Computed values

Calculations on monoclinic Fe2P2O7 (ferrous pyrophosphate) [P2_1/c, No. 14] with HSE06 yield a theoretical gap between filled and empty levels of 3.957 eV and a largest spin moment on one atom of 3.554 μB.